First-principles data

Calculations on a (100)-oriented surface of orthorhombic BaPd₂Al in Pmmn (film 4.3 angstroms in thickness) with DFT (r2SCAN) yield a theoretical bandgap of 0.00 eV.
Calculations on monoclinic SrGeF in C2/m with hybrid DFT (HSE06) yield a theoretical bandgap of 1.09 eV.
With hybrid DFT (HSE06), we obtain for Mg3ScAlSiO8 in Cm a theoretical bandgap of 5.02 eV.
With TM, we obtain for a (110)-oriented surface of cubic CrFeSi in F4̄3m (film 16.8 angstroms in thickness) a theoretical bandgap of 0.00 eV.
With hybrid DFT (HSE06), we obtain for a (101̄1)-oriented surface of rhombohedral SrMg₂Cu₂Sn₂ in R3̄m (film 11.5 angstroms in thickness) a theoretical bandgap of 0.00 eV.
With DFT (PBEsol), we obtain for a (100)-oriented surface of monoclinic Pt₄CuSn in C2/m (film 8.8 angstroms in thickness) a theoretical bandgap of 0.00 eV.
With hybrid DFT (HSE06), we obtain for the (110) surface of MgYAuCu in F-43m (9.5 Å film) a theoretical bandgap of 0.00 eV.
Calculations on triclinic Mn₂CuAs₂O₈ in P1̄ with hybrid DFT (HSE06) yield a theoretical bandgap of 2.41 eV.